According to PBEsol on HSE06 geometries, the N(i)–Sb(Si) center in elemental silicon (charge +1, spin 1/2, about Cs symmetry, nucleus: Si with 4 Si at 2.34 to 2.36 Å, 5.7 Å from the atom with the most spin, mean of 2 alike) (remark: sensitive to the k-mesh; the isotropic part lacks core polarization) has an isotropic hyperfine constant a(²⁹Si) of -9.67 MHz and an anisotropic part b of the silicon-29 hyperfine interaction (where A∥ = a + 2b) of -1.03 MHz.